| formula | case | theory | remark | Gibbs energy rise at 25 °C (between the two points that set ωB97M-V's barrier) [kJ/mol] |
|---|---|---|---|---|
| reaction of the F⁻ anion with SiF3–OSiH3 (model compound for SiO2) that cleaves the Si–O linkage in water | plus 3 explicit H2O, etchant conc. 1 M, proceeding associatively | B3LYP-D4/C-PCM | this method missed its lab check; rough, as its top isn't a saddle | 43.2 |